Computed values

Crystal & Symmetry & Functional & Remark & Result \\
\hline
Al2In2AsSb3 & No. 5 & r2SCAN+D3(BJ) & doubtful: it includes the strain energy of another functional's geometry & heat of formation -0.28 eV atom⁻¹ \\
PtAgCu3 & No. 107 & r2SCAN meta-GGA & - & DOS within ~0.4 eV of EF 0.338 states/eV per atom \\